bare Si(100), with buckled dimers (p(2×2)), surface Si atom (bonded to 3 Si, and to O of the adsorbate; 1.4 Å below the adsorbate-free surface's top heavy atom) beside reacted N2O (split into N2 (with no bond to the surface) and O (on Si)), coverage 0.85 per nm² by PBEsol ΔSCF on r²SCAN+rVV10 geometries (remark: other products may be lower) → Si 2p3/2 binding energy (referenced to the vacuum level of the adsorbate-free surface, calibrated to one measured line) 105.05 eV, XPS chemical shift of Si 2p3/2 from the substrate component 0.71 eV
α-cristobalite SiO2(101) with 4.9 single silanols per nm², Si atom (in a molecule with no bond to the surface; bonded to H and 3 N) of intact adsorbed SiH(NMe2)3, coverage 0.61 per nm² by PBEsol ΔSCF on r²SCAN+rVV10 geometries (remark: its lab check passed, but had no case like this) → Si 2p3/2 binding energy (referenced to the vacuum level of the adsorbate-free surface, calibrated to one measured line) 106.13 eV, XPS chemical shift of Si 2p3/2 from the substrate component -2.28 eV